DFT results

cubic La₆Pd₆P₁₇ in I4̄3m; r2SCAN; La 5d partial density of states at the Fermi level per eV per La atom 0.48; La 4f partial density of states at the Fermi level per eV per La atom 0.030; Pd 4d partial density of states at the Fermi level per eV per Pd atom 0.16; P 3p partial density of states at the Fermi level per eV per P atom 0.093